- L12 AlCu3 [Pm-3m]: GGA-PBE (remark: doubtful: it includes the strain energy of another functional's geometry) energy of mixing from Cu and Al in the Fm-3m structure -176.2 meV/atom